formula & space group & system & functional & result \\
\hline
Mg5PdAg4 & P4/mmm & (110) surface, 9.2 Å film & DFT-r2SCAN & avg. NN distance r$_{NN}$ 2.779 Å; film thickness (nucleus to nucleus) 7.308 Å; shortest nearest-neighbor distance 2.620 Å \\
ZrRu$_2$Si$_2$ & - & slab model of the (100) surface, around 8 Å in thickness, indices relative to the ordered structure's axes, outermost Ru exchanged for Ni & DFT-PBEsol & avg. NN distance r$_{NN}$ 2.367 Å; thickness between the outermost atoms 6.158 Å; distance from a substituted site to the nearest host atom in the film 2.232 Å \\
HfPo & P6$_3$/mmc, #194 & (11$\bar{2}$0) facet, t$_{film}$ = 7.4 Å & DFT-r2SCAN & avg. NN distance r$_{NN}$ 2.873 Å; film thickness (nucleus to nucleus) 6.296 Å; shortest nearest-neighbor distance 2.791 Å \\
BaCuZn$_2$ & R3m, #160 & (11$\bar{2}$0) facet, t$_{film}$ = 4.3 Å & DFT-r2SCAN & avg. NN distance r$_{NN}$ 2.651 Å; film thickness (nucleus to nucleus) 2.724 Å; shortest nearest-neighbor distance 2.432 Å \\